DFT results

According to MS1, YZn4Ga2 (Cmmm) (at 5 GPa) has a near-Fermi-level density of states (DOS, window half-width ≈ 0.2 eV) of 0.265 states/eV per atom.
At the PBEsol level, Ta2WB6 (R-3m) shows a near-Fermi-level density of states (DOS, window half-width ≈ 0.2 eV) of 0.377 states/eV per atom.
At the PBEsol level, Y2Co4In3 (P-3m1) shows a near-Fermi-level density of states (DOS, window half-width ≈ 0.2 eV) of 0.417 states/eV per atom, a DOS spin polarization near EF of 47.71 % and a maximum site-projected spin moment of 1.064 Bohr magnetons.
According to vdW-DF-cx, Mn5Pd (P-62m) has a near-Fermi-level density of states (DOS, window half-width ≈ 0.2 eV) of 1.364 states/eV per atom.